First-principles data

| compound | system | theory | remark | log10 of the equilibrium fractional coverage by the intact molecule at 250 °C, ignoring reactions |
|---|---|---|---|---|
| amorphous HfO₂ with 6.7 OH/nm² | HfI4 adsorbed on a full inhibitor layer of bis(dimethylamino)dimethylsilane (bound by SiMe2(NMe2)2 + H* → SiC4H12N* + C2H7N; 1.7 per nm²), at a gas pressure of 10 Pa, in a 1.19 nm² simulation cell | transition-state theory on HSE06-D3(BJ)//r2SCAN+rVV10 | not checked against measurements; one patch of a glass that a learned potential made; with estimated vibrations | -5.5 |
| Ru(0001) (clean surface) | tetrakis(dimethylamido)hafnium adsorbed on a full inhibitor layer of ethanethiol (bound by EtSH → C2H5S* + ½ H2; 6.3 per nm²), at a gas pressure of 10 Pa, in a 1.57 nm² simulation cell | transition-state theory on optB88-vdW//r2SCAN+rVV10 | not checked against measurements; with estimated vibrations | -8.6 |
| SiOCH, modeled as methylated amorphous SiO₂ with 2.8 Si-CH₃ and 1.4 OH per nm² | tricarbonyl(trimethylenemethane)ruthenium adsorbed on a full inhibitor layer of (dimethylamino)trimethylsilane (bound by SiMe3(NMe2) + H* → SiC3H9* + C2H7N; 0.7 per nm²), at a gas pressure of 10 Pa, in a 1.45 nm² simulation cell | transition-state theory on r2SCAN+rVV10 | not checked against measurements; one patch of a glass that a learned potential made; the slab may have a lower form; with estimated vibrations | -9.2 |
| amorphous Ta2O5 with 4.7 OH per nm² | H2O adsorbed on a full inhibitor layer of (dimethylamino)trimethylsilane (bound by SiMe3(NMe2) + H* → SiC3H9* + C2H7N; 3.9 per nm²), 1.27 nm² cell, gas at 10 Pa | transition-state theory on HSE06-D3(BJ)//r2SCAN+rVV10 | r2SCAN+rVV10 missed its lab check on layers' densities and losses; one patch of a glass that a learned potential made; the slab has a lower form | -6.4 |
| amorphous Si₃N₄ with 4.3×10¹⁴ cm⁻² NH₂ and 4.3×10¹⁴ cm⁻² NH | tetrakis(dimethylamido)molybdenum adsorbed, at a gas pressure of 10 Pa, in a 1.16 nm² simulation cell | transition-state theory on rev-vdW-DF2//r2SCAN+rVV10 | not checked against measurements; one patch of a glass that a learned potential made; the reference surface relaxed to a lower form; the slab has a lower form | -8.6 |
| clean C54-TiSi₂(001) surface | HfCl4 adsorbed on a full inhibitor layer of butanal (bound by butanal → C4H7O* + H*; 3.8 per nm²), less one molecule per cell,, at a gas pressure of 10 Pa, in a 1.57 nm² simulation cell | transition-state theory on rev-vdW-DF2//r2SCAN+rVV10 | not checked against measurements; the inhibitors move aside, over an unknown barrier; the slab has a lower form; with estimated vibrations | 0.0 |
| W(110) (clean surface) | tetraisopropoxohafnium adsorbed on a full inhibitor layer of aniline (bound by aniline → C6H6N* + ½ H2; 2.0 per nm²), less one molecule per cell,, at a gas pressure of 10 Pa, in a 1.48 nm² simulation cell | transition-state theory on rev-vdW-DF2//r2SCAN+rVV10 | not checked against measurements; with estimated vibrations | 0.0 |
| Pt(111) (clean surface) | MoO2Br2 adsorbed, at a gas pressure of 10 Pa, in a 1.07 nm² simulation cell | transition-state theory on rev-vdW-DF2//r2SCAN+rVV10 | this method missed its lab check on desorption; its electronic state is in doubt; the adsorbed molecule has a nearly broken bond | -0.1 |